Calculated properties

formula  space group  functional  result
AlB14Li  #74  r2SCAN  rms displacement of Li along the a axis at 298 K 0.307 angstrom; RMS atomic displacement (Li, b axis, 298 K) 0.187 angstrom; Li c-axis RMS displacement at 298 K 0.133 angstrom; rms displacement of Al along the a axis at 298 K 0.071 angstrom; RMS atomic displacement (Al, b axis, 298 K) 0.063 angstrom; Al c-axis RMS displacement at 298 K 0.105 angstrom
AlInO5Sr2  #36  r2SCAN  rms displacement of Sr along the a axis at 298 K 0.070 angstrom; RMS atomic displacement (Sr, b axis, 298 K) 0.088 angstrom; Sr c-axis RMS displacement at 298 K 0.089 angstrom; rms displacement of In along the a axis at 298 K 0.060 angstrom; RMS atomic displacement (In, b axis, 298 K) 0.078 angstrom; In c-axis RMS displacement at 298 K 0.079 angstrom
Pd2Si  Pnma  r2SCAN  rms displacement of Pd along the a axis at 298 K 0.086 angstrom; RMS atomic displacement (Pd, b axis, 298 K) 0.081 angstrom; Pd c-axis RMS displacement at 298 K 0.081 angstrom; rms displacement of Si along the a axis at 298 K 0.084 angstrom; RMS atomic displacement (Si, b axis, 298 K) 0.085 angstrom; Si c-axis RMS displacement at 298 K 0.076 angstrom
olivine-type beryllium aluminate  -  r2SCAN  rms displacement of O along the a axis at 298 K 0.057 angstrom; RMS atomic displacement (O, b axis, 298 K) 0.057 angstrom; O c-axis RMS displacement at 298 K 0.056 angstrom